DFT results

At the HSE06 on r2SCAN geometries level, a Ga atom (bonded to 4 O; 3.34 Å from the defect) at an O vacancy holding one H (charge +1; as H on metal; the missing O was bonded to 1 In, 1 Ga and 2 Zn; nearest metals Ga at 1.9 Å, Zn at 2.3 Å, Zn at 2.4 Å, In at 2.5 Å and Zn at 3.2 Å) in amorphous InGaZnO4 (remark: such values missed their lab check; a learned potential made the glass) shows a quadrupole coupling C_Q of ⁷¹Ga of 7.3 MHz.
At the transition-state theory on r2SCAN+rVV10 level, tetrakis(dimethylamido)hafnium adsorbed on a full inhibitor layer of trimethoxy(propyl)silane (bound by Si(nPr)(OMe)3 + H* → SiC5H13O2* + CH4O; 2.8 per nm²), less one molecule per cell, on amorphous SiO2 with 4.1 OH per nm² (1.45 nm² cell) (remark: not checked against measurements; one patch of a glass that a learned potential made; the slab has a lower form; with estimated vibrations) shows a Arrhenius activation energy of molecular desorption (250 °C) of 0.78 eV, a log10 of the prefactor of molecular desorption in s⁻¹ (250 °C) of 19.1, a log10 of the rate constant of molecular desorption in s⁻¹ (150 °C) of 9.8, a log10 of the rate constant of molecular desorption in s⁻¹ (250 °C) of 11.6 and a log10 of the rate constant of molecular desorption in s⁻¹ (350 °C) of 12.8.